[PBE0] pyrophanite (TiMnO3) (remark: in its own antiferromagnetic order): magnetization M = 0.00 μ_B/atom
[MS2] spinel V2CuS4: magnetization M = 0.27 μ_B/atom
[vdW-DF-cx] L12 Pt3Sc: magnetization M = 0.00 μ_B/atom
[AM05] CuCdSe2O6 in P2_1/c (remark: in its own antiferromagnetic order): magnetization M = 0.00 μ_B/atom